At the r2SCAN+rVV10 level, a free-standing (001) film of 6 cation layers cut from α-PbO2-type (Pbcn) GeO2 (indexed on a 4.3 × 5.3 × 4.8 Å cell, 2×1 cell, with 5 H2O taken up on each face per 46 Å² cell) (remark: not checked against measurements) shows a surface stress along the cell's 8.61 Å edge (positive if tensile) of -3.08 N/m, a surface stress perpendicular to the cell's 8.61 Å edge (positive if tensile) of -2.42 N/m and a magnitude of the shear surface stress along the cell's 8.61 Å edge of 0.01 N/m.